DFT-HSE06 predicts that a missing O atom near the interface of Al₂O₃ with 4H-SiC(0001) (0.5 Å into the amorphous Al2O3 from interface 2, the C face, (000-1), of 4H-SiC against Al2O3, at a site bonded to 1 Al + 1 C) (remark: one site in one model; not converged with the cell's size; this method missed its lab check; includes rebonding) has a mass-weighted displacement ΔQ between the charge states (0/-2) of 14.1 amu^½ Å. r²SCAN+rVV10 predicts that wurtzite GaN containing 33.3 at.% erbium relative to total cations (cell relaxed to zero stress, single Ga₃₂Er₁₆N₄₈ SQS, all units switched together via the layered hexagonal phase) (remark: not checked against measurements) has a switching barrier of 250.2 meV per formula unit, an energy of the reversed state relative to the start, with the dopants left in place of 1.1 meV per formula unit and a spontaneous polarization (half the charge switched along c) of 108.4 μC/cm². DD-RSH-CAM gives P on Sb's site in orthorhombic Sb2Se3 [Pnma] (on the 4c site with 6 Se neighbours at a mean 2.95 Å) (remark: a charge may not be stable) a transition level above valence band (+2/0) of 0.26 eV, a transition level below conduction band (+2/0) of 1.14 eV, a transition level above valence band (0/-2) of 1.27 eV and a transition level below conduction band (0/-2) of 0.13 eV. HISS predicts that an O vacancy near the interface of amorphous HfO2 on amorphous Al2O3 (0.5 Å into the amorphous Al2O3 from interface 2, at a site bonded to 2 Al + 1 Hf) (remark: one site in one model; a nearby site is lower; a lower state of another sort isn't counted; not converged with the cell's size; a lower structure may be missing; the same calculation in HSE06 missed its lab check) has a transition level above valence band of amorphous HfO2 (+2/0) of 3.52 eV.